First-principles data

PET-OMAD-S (machine-learned potential) predicts that monoclinic PdPt2IrSi4 (Pm, #6) (remark: without LO-TO splitting) has a highest zone-center phonon of 422 cm⁻¹.